DFT results

When V2MoRu3Si3 (Amm2) is calculated with PET-OMAD-S (machine-learned potential), the K_0 is 233 GPa. We ran SevenNet-0+D3(BJ) (machine-learned potential) on tetragonal manganese chloride (MnCl₂) (P4₂/nmc) (remark: not the ground state; doubtful: it relaxed to a cell whose proportions differ from the given one's by over 8%) and found that its K_0 is 20 GPa. As measured, MnCl2 (R-3m) has a bulk modulus of 17.8 GPa. We ran MACE-MPA-0 (machine-learned potential) on orthorhombic InNi₂As (Pmn2₁) and found that its K_0 is 103 GPa. When tetragonal TaRuBa₂O₆ (P4/mmm) is calculated with SevenNet-l3i5 (machine-learned potential), the K_0 is 161 GPa.